Computed values

Task: estimate the DFT (PBE) result for NaLuTe2 (sodium lutetium telluride) (space group R-3m).
Answer: mean atomic volume 31.1 Å3/atom

Task: estimate the r²SCAN+U result for Cl2HTi (space group C2/m).
Answer: mean atomic volume 23.9 Å3/atom

Task: estimate the r²SCAN+U result for MnPtO4 (manganese platinum oxide) (space group I41md).
Answer: lowest energy among non-FM spin configurations, referenced to FM -18 meV per magnetic atom

Task: estimate the hybrid DFT (HSE06) result for thallium tin triiodide (space group Cmcm).
Answer: calculated band-gap energy 2.11 eV

Q: What does DFT (PBE) give for BaYbY2O5 (barium ytterbium yttrium oxide) (space group Cmcm)?
A: The calculated band-gap energy is 0.00 eV.

Task: estimate the r²SCAN+rVV10 result for PtGeTe (space group Pmn21).
Answer: theoretical density 10.25 g/cm^3, E_hull (compound itself excluded from the hull) 49 meV/atom, atomisation energy per atom 4.69 eV atom⁻¹ and density of states at the Fermi level 0.11 per eV per atom

Task: estimate the r²SCAN+rVV10 result for K4GaF5 (potassium gallium fluoride) (space group P1).
Answer: formation enthalpy -2.71 eV atom⁻¹

Q: What does r²SCAN+rVV10 give for the K-Hg-Pb compound K2HgPb4 (space group I-42m)?
A: The total magnetic moment per atom is 0.00 μB per atom.